Computed values

r²SCAN run on NaMoSO in R3m finished: volume = 14 Å³ per atom
SevenNet-0 (machine-learned potential) run on Al3PAsSb in Imm2 finished: volume = 24 Å³ per atom
PBE run on AlGa2As3 in #44 finished: volume = 24 Å³ per atom
PBE run on cubic GaSb, +1.5% uniaxial strain parallel to [110] finished: volume = 30 Å³ per atom